DFT results

## Ru (P63/mmc), ordered alloy formed by replacing 1 out of every 16 Ru atoms with Sc, P-6m2 Ru15Sc cell, zero net charge, [0001] tensile loading, transverse and shear stresses relaxed
r2SCAN meta-GGA results
remark: run without spin, though a magnetic state lies lower at the highest stress
interatomic distance for the most elongated Ru–Ru neighbor pair under 12.5% tensile strain: 3.066 Å
interatomic distance for the most elongated Ru–Ru neighbor pair under 15% tensile strain: 3.158 Å
interatomic distance for the most elongated Ru–Ru neighbor pair under 17.5% tensile strain: 3.240 Å